DFT results

Calculations on rhombohedral PbSi$_{7}$(11-20) surface (R3m) (3.9-Å-thick slab) with r2SCAN+SOC yield a density of states within about 0.2 eV of the Fermi energy of 0.301 states/eV per atom.

Calculations on the (001) surface of galena (PbS) (Fm-3m) (6.0 Å film) with PET-OMat-S (machine-learned potential) yield a surface formation energy of 0.1 J/m².

Calculations on Sb$_\text{Se}$ in hexagonal VWSe$_{2}$Te$_{2}$ (P-6m2) (1 of 8 replaced) with r2SCAN+rVV10 yield a density of states within about 0.4 eV of the Fermi energy of 0.275 states/eV per atom, a spin polarisation of the electronic states near the Fermi level of -10.02 %, a net spin magnetization integrated over the cell of 3.894 μ_B and a highest spin magnetic moment among all atomic sites of 1.114 μ_B.

With PBEsol, we obtain for WC-type MoN(11-20) surface (7.2-Å-thick slab) a density of states within about 0.2 eV of the Fermi energy of 0.680 states/eV per atom.

Calculations on monoclinic AlGaB$_{2}$N$_{4}$(010) surface (Cm) (7.1-Å-thick slab) with PBEsol yield an electron affinity χ of 3.2 eV.

Calculations on alpha2-GaTi$_{3}$ with PBE yield a density of states within about 0.4 eV of the Fermi energy of 1.004 states/eV per atom.

Calculations on MgHfO3 (C2/m) with PBE yield a formation energy per atom of -3.1 eV/atom.

With PBE, we obtain for neutral Va$_\text{La}$ in tetragonal InPt$_{4}$La (I-4m2) (biaxially strained by +1% in the (001) plane, cell of 24 atoms) (remark: doubtful: the average over energy may be far from the value at the Fermi level itself, and can even change the other way) a density of states within about 0.4 eV of the Fermi energy of 0.428 states/eV per atom.

Calculations on neutral Va$_\text{Si}$ in orthorhombic SiSe$_{2}$ (Ibam) (biaxially strained by +1.5% in the (100) plane, supercell of 36 atoms, selenium-rich) with LDA (remark: doubtful: it includes the strain energy of another functional's geometry) yield an E$_{f}$ of 2.6 eV.

Calculations on the (001) surface of orthorhombic NiGe (Pnma) (5.7 Å film) with PBEsol yield an average nearest-neighbor distance ⟨d$_{NN}$⟩ of 2.318 Å, a film thickness (nucleus to nucleus) of 4.420 Å and a smallest interatomic separation of 2.303 Å.

Calculations on neutral O$_\text{i}$ in trigonal TiHfTe$_{4}$ (P-3m1) (relative to the pure elements, supercell of 24 atoms) with MACE-MPA-0 (machine-learned potential) (remark: doubtful: it includes the strain energy of another functional's geometry) yield an E$_{f}$ of -2.4 eV.

With RPBE, we obtain for cubic LiH(001) surface (Fm-3m) (16.1-Å-thick slab) an IP of 4.1 eV.

With PET-OMat-S (machine-learned potential), we obtain for orthorhombic vanadium chromium arsenide VCrAs2 (Pmc21) a formation energy per atom of -0.3 eV/atom.

Experimentally, bulk Hg (solid, R-3m) has a band gap of 0 eV (a metal, no gap). Calculations on the (001) surface of Hg (Im-3m) (9.4 Å film) with PBE yield a calculated bandgap energy of 0.9 eV.

Calculations on Hf2ZrNb2S10 (Cm) with r2SCAN+D3(BJ) yield a formation energy per atom of -1.6 eV/atom.

Calculations on cubic Fe$_{4}$CoMnO$_{8}$ (F-43m) with PBEsol yield a V/N of 9 Å³/atom.

Experimentally, HfCl4 (P2/c) has a formation enthalpy of -237 kcal/mol (298 K). Calculations on monoclinic HfCl$_{4}$ (P2/c) with LDA (remark: doubtful: it includes the strain energy of another functional's geometry) yield a formation energy per atom of -2.0 eV/atom.

Calculations on AlInGaB3N3P3 (P3) with PBE+D3(BJ) (remark: doubtful: it includes the strain energy of another functional's geometry) yield an excess enthalpy over a mechanical mixture of P31m Al$_{2}$GaB$_{3}$N$_{3}$P$_{3}$ and P31m In$_{2}$GaB$_{3}$N$_{3}$P$_{3}$ of -8.043 meV/atom.

With rev-vdW-DF2, we obtain for a neutral In-on-Tl antisite in TlInS2-II (R-3m) (28-atom cell, from the pure elements) (remark: doubtful: it includes the strain energy of another functional's geometry) an E$_{f}$ of 0.2 eV.

As measured, SnSe2 (trigonal, P-3m1) has an electron mass of 2.9 m_e (density-of-states). With LDA, we obtain for orthorhombic SnSe$_{2}$ (Fdd2) a conduction-band effective mass of 0.14 m0.

Calculations on tetragonal TeO$_{2}$(001) surface (P4$_{3}$2$_{1}$2) (11.2-Å-thick slab) with HSE06 yield an electron affinity χ of 2.6 eV.

With PBE, we obtain for rhombohedral Pb$_{5}$S$_{4}$Se(11-20) surface (R-3m) (6.3-Å-thick slab) a work function Φ of 4.1 eV.

With r2SCAN+rVV10, we obtain for Heusler Co$_{2}$MnSi(110) surface (5.9-Å-thick slab) a density of states within about 0.2 eV of the Fermi energy of 0.530 states/eV per atom, a spin polarisation of the electronic states near the Fermi level of 17.96 % and a highest spin magnetic moment among all atomic sites of 3.596 μ_B.

Calculations on zinc blende CdSe(110) surface (F-43m) (6.6-Å-thick slab) with MS2 (remark: doubtful: it includes the strain energy of another functional's geometry) yield a surface formation energy of 0.4 J/m².